First-principles data

Calculations on AuAgCo6In4 in P3m1 with DFT-PBEsol yield a reflectance at 589 nm of 54.04 %, an index of refraction at 589 nm of 2.364, an Im(ñ) at 589 nm of 3.043, an index of refraction at 193 nm of 1.333 and an Im(ñ) at 193 nm of 2.164. Calculations on HfRuFeGe in F-43m with rev-vdW-DF2 yield a reflectance at 589 nm of 54.43 %, an index of refraction at 589 nm of 4.722, an Im(ñ) at 589 nm of 2.950, an index of refraction at 193 nm of 1.811 and an Im(ñ) at 193 nm of 2.464. Calculations on NaPrRuH6 in #216 with DFT-r2SCAN yield a reflectance at 589 nm of 17.24 %, an index of refraction at 589 nm of 2.420, an Im(ñ) at 589 nm of 0.027, an index of refraction at 193 nm of 1.874 and an Im(ñ) at 193 nm of 1.916. With DFT-r2SCAN, we obtain for Pd6Cu2B in Fm-3m (+3% biaxial strain in the (001) plane, other dimensions held) a reflectance at 589 nm of 61.22 %, an index of refraction at 589 nm of 2.172, an Im(ñ) at 589 nm of 3.513, an index of refraction at 193 nm of 1.468 and an Im(ñ) at 193 nm of 1.476. Calculations on CdSnGe2P3As in #1 with DFT-PBEsol yield a reflectance at 589 nm of 47.99 %, an index of refraction at 589 nm of 3.999, an Im(ñ) at 589 nm of 2.401, an index of refraction at 193 nm of 0.985 and an Im(ñ) at 193 nm of 2.465. With DFT-PBEsol, we obtain for KAgCl3 in R-3c (started as R-3c) (remark: doubtful: two programs disagree under PBEsol) a reflectance at 589 nm of 20.75 %. Calculations on Hf2ZrTi3Ge2Si in #38 with DFT-PBEsol yield a reflectance at 589 nm of 46.79 %, an index of refraction at 589 nm of 2.601, an Im(ñ) at 589 nm of 2.566, an index of refraction at 193 nm of 2.261 and an Im(ñ) at 193 nm of 2.131. Calculations on CoRu3Cu4 in P4mm with DFT-PBEsol yield a reflectance at 589 nm of 70.51 %, an index of refraction at 589 nm of 3.469 and an index of refraction at 193 nm of 1.049.